DFT results

Q: What does r2SCAN give for Hf2IrPt4Au in P-62m?
A: The ΔHf is -0.9 eV per atom.